copper chromium tungsten oxide CuCr₂WO₈ (#65)
functional: r2SCAN+U
(ρλ)_max (worst transport axis): 241 ×10⁻¹⁶ Ω m²
transport spin polarization Pt: 100 %

ordered In₀.₂₅Ga₀.₂₅Al₀.₅Br₂ (#164)
functional: r2SCAN+rVV10
average QTAIM atomic volume of In: 33.7 Å³
average QTAIM atomic volume of Ga: 25.2 Å³
average QTAIM atomic volume of Al: 5.3 Å³
average QTAIM atomic volume of Br: 41.7 Å³